First-principles data

Q: What does transition-state theory on HSE06-D3(BJ)//r2SCAN+rVV10 give for the reaction O-H* + O-WF5* → (O)2WF4* + HF (later ligand exchange; following O-H* + WF6 → O-WF5* + HF; the grafted W is bonded to one O of the surface) on hydroxylated α-Al2O3(0001) surface (15.3 bridging OH nm⁻²) (1.37 nm² cell) (remark: r2SCAN+rVV10 missed its lab check on barriers)?
A: The log10 of the rate constant of crossing the barrier in s⁻¹ (100 °C) is -6.1, the log10 of the rate constant of crossing the barrier in s⁻¹ (200 °C) is -2.4, the log10 of the rate constant of crossing the barrier in s⁻¹ (300 °C) is -0.1 and the log10 of the rate constant of crossing the barrier in s⁻¹ (400 °C) is 1.6.

Task: estimate the r2SCAN on r2SCAN+rVV10 geometries result for an O atom (in OH; bonded to H, and to Si and Co of the surface; donating an H bond to O) of reacted H2O2 (split into OH (on Si) and OH (on Co and Si)) on bare CoSi2(111), ending in a Si-Co-Si trilayer (coverage 0.91 per nm²) (remark: other products may be lower).
Answer: Bader charge of O (ground state) -1.40 e, Bader charge of O (with the core hole, counting its charge) -1.09 e and adsorbate's gain of Bader electrons with the core hole (which overstates the charge transfer) 0.38

Q: What does ωB97M-V//ωB97X-D3(BJ) give for electron-impact ion-pair formation from gas-phase MgClI giving MgI⁺ and Cl⁻ (remark: not checked against measurements)?
A: The thermochemical threshold energy at 0 K is 8.54 eV.

Q: What does r2SCAN meta-GGA give for Mg at the Mo(110)/β-Si3N4(0001) coincidence interface (substituting on the most open Mo site, one solute atom per 1.05 nm², matched at 15:2 surface cells, rotated by 19.5°, Si3N4 strained by 3.6% and 1.5%) (remark: not checked against measurements; an idealized interface, with no sites tried inside the Si3N4)?
A: The segregation energy from a substitutional site in bulk Mo (negative if bound) is -1.17 eV.